When an O atom (bonded to 1 In and 2 Ga; 3.28 Å from the defect) at an O vacancy (charge 0; the missing O was bonded to 3 Ga; nearest metals Ga at 1.4 Å, Ga at 1.5 Å, Ga at 2.3 Å, Ga at 2.7 Å and Ga at 3.4 Å) in amorphous In-Ga oxide (In:Ga = 1:5) is calculated with r2SCAN (remark: such values missed their lab check; a learned potential made the glass; includes a lasting rearrangement of the glass), the quadrupole coupling C_Q of ¹⁷O is 5.26 MHz and the field-gradient asymmetry η is 0.22.
We ran HSE06 on r2SCAN geometries on an O atom (bonded to 1 Ga and 3 Zn; 2.83 Å from the defect) at an O vacancy (charge 0; the missing O was bonded to 2 Ga and 2 Zn; nearest metals Ga at 1.4 Å, Ga at 1.6 Å, Zn at 2.1 Å, Zn at 2.5 Å and Zn at 3.3 Å) in In-Ga-Zn oxide (amorphous, 1:3:6 metal atomic ratio) (remark: such values missed their lab check; a learned potential made the glass) and found that its quadrupole coupling C_Q of ¹⁷O is -3.75 MHz.
We ran HSE06 on r2SCAN geometries on an O atom (bonded to 1 In and 3 Zn; 2.44 Å from the defect) at interstitial H (charge -1; as H on metal; nearest metals Zn at 1.7 Å, In at 1.8 Å, Zn at 2.7 Å, Zn at 2.8 Å and Zn at 2.8 Å) in amorphous In-Zn-O with In:Zn = 1:1 (remark: such values missed their lab check; a learned potential made the glass; usually not the lowest form at this charge) and found that its quadrupole coupling C_Q of ¹⁷O is -3.42 MHz.
When an O atom (bonded to 1 In, 1 Ga and 1 Zn at 1.84 to 2.10 Å) in amorphous In-Ga-Zn oxide (In:Ga:Zn = 4:2:3) (defect-free, quenched sample 1) is calculated with r2SCAN with semicore states (remark: such values missed their lab check; a learned potential made the glass), the quadrupole coupling C_Q of ¹⁷O is 5.57 MHz.
We ran r2SCAN on an O atom (bonded to 3 Ga; to 4 Ga without the defect; 2.63 Å from the defect) at an O vacancy (charge +2; the missing O was bonded to 3 Ga; nearest metals Ga at 2.1 Å, Ga at 2.4 Å, Ga at 3.0 Å, Ga at 3.2 Å and Ga at 3.5 Å) in glassy Ga₂O₃ (remark: such values missed their lab check; a learned potential made the glass; the structure isn't a minimum in HSE06; includes a lasting rearrangement of the glass) and found that its quadrupole coupling C_Q of ¹⁷O is 6.32 MHz and its field-gradient asymmetry η is 0.54.
We ran HSE06 on r2SCAN geometries on an O atom (bonded to 2 In and 1 Ga at 1.81 to 2.12 Å) in amorphous InGaZnO4 of low density (4.75 g/cm³) (defect-free, quenched sample 8) (remark: such values missed their lab check; a learned potential made the glass) and found that its quadrupole coupling C_Q of ¹⁷O is 4.95 MHz.
We ran LAK on r2SCAN geometries on an O atom (neighbours Ga at 1.86 Å (which has 4 O), Ga at 1.88 Å (4 O), In at 2.08 Å (5 O); 1.87 Å from the defect) at an O vacancy (charge +2; the missing O was bonded to 3 In and 1 Ga; nearest metals Ga at 2.1 Å, In at 2.4 Å, In at 2.6 Å, Ga at 3.2 Å and In at 3.3 Å) in amorphous In-Ga-O with In:Ga = 2:1 (remark: such values missed their lab check; a learned potential made the glass) and found that its quadrupole coupling C_Q of ¹⁷O is 5.54 MHz and its field-gradient asymmetry η is 0.17.
When an O atom (bonded to 2 Ga and 1 Zn; 3.03 Å from the defect) at an O vacancy (charge 0; the missing O was bonded to 1 In, 1 Ga and 2 Zn; nearest metals Ga at 1.4 Å, Zn at 1.4 Å, In at 2.5 Å, Zn at 2.7 Å and Zn at 3.4 Å) in In-Ga-Zn oxide (amorphous, 1:3:2 metal atomic ratio) is calculated with r2SCAN (remark: such values missed their lab check; a learned potential made the glass), the quadrupole coupling C_Q of ¹⁷O is 4.57 MHz and the field-gradient asymmetry η is 0.67.